Simulation summary

crystal	case	functional	remark	reaction energy (each species adsorbed separately) [eV]
the reaction HCOOH* → CHOH* + O* on Mo(110) precovered with 8.9 Cl per nm²	1.12 nm² cell	optB88-vdW//rev-vdW-DF2	not checked against measurements; the layer rearranges into a higher form than its reference, and a lower one may exist	-0.27
reaction Ru(C2H5)Cp(CO)2* → Ru(CH3CH)Cp(CO)2* + H* on Ru(0001)	-	rev-vdW-DF2	this method puts whole depositions too far uphill	-0.70